First-principles data

Calculations on a Ga atom (bonded to 4 O at 1.84 to 1.87 Å) (the higher in coupling of 2 such) in low-density amorphous InGaZnO4 (5.53 g/cm³) (non-defective cell, melt-quench realization 4) with r2SCAN (remark: such values missed their lab check; a learned potential made the glass; the sign means little, as η is near 1) yield a quadrupole coupling C_Q of ⁷¹Ga of -10.2 MHz and a field-gradient asymmetry η of 0.97.